DFT results

crystal, case, theory, remark, result
F/AlN(0001) at θ = 0.75 F per surface Al, "surface Al atom (bonded to H and 3 N; 1.9 Å below the adsorbate-free surface's top heavy atom) beside intact adsorbed SiH4, adsorbate coverage of 1.00 per nm²", r2SCAN ΔSCF on r2SCAN+rVV10 geometries, "its lab check passed, but had no case like this; the slab has an unscreened polarization field; the slab's own field lowers the top's lines by roughly 0.55 eV against the substrate's; a bond of the surface opens", aluminum 2p3/2 core-electron binding energy shift (ΔCEBE) from the same level in the substrate 0.27 eV; initial-state contribution to the Al 2p3/2 core-level shift relative to the substrate peak 0.20 eV
anatase TiO2 with 1 Nd for Ti and 1 Ta for Ti in 16 formula units, "lowest arrangement found, stress-free, space group P1, the ideal anatase cell's axes a ≤ b", GGA-PBEsol, "the same calculation in r2SCAN+rVV10 missed its lab check; functionals disagree on whether it's polar; the cell is polar, so this may be a frozen ferroelectric's response", polar soft-mode frequency ωSM along a 256 1/cm; soft-mode wavenumber along b 129 1/cm; soft-mode wavenumber along c 288 1/cm; Δε_soft/ε_ion along a 0.30; ratio of the soft-mode dielectric strength to the ionic permittivity along b 0.10; relative contribution of the soft mode to the lattice dielectric constant along c 0.24
"C2H6 adsorbed on hydroxylated monoclinic HfO2(001), with 7.6 bridging OH per nm²", "coverage 0.95 per nm², intact", RPBE-D3//r2SCAN+rVV10, not checked against measurements, E_ads (negative for stable adsorption) -0.32 eV
interstitial O atom close to the interface between Al2O3 and 4H-SiC(0001), "depth 5.2 Å in the amorphous Al2O3 from interface 2 with the C-face (000-1) 4H-SiC, bonds to 2 Al when charged 0, to 3 Al when charged -2", HSE, one site in one model; the defect moves or rebonds away from this site, "total spin magnetisation in charge state 0 0.00 μ_B; nearest-neighbor distance of the O atom, to Al, charge state 0 1.754 angstrom; Q(O) from IAO analysis, charge state 0 -0.91 e"